First-principles data

1. NbWSi2 (No. 71): PET-OMat-S (machine-learned potential) (remark: without LO-TO splitting) top zone-centre optical mode 387 1/cm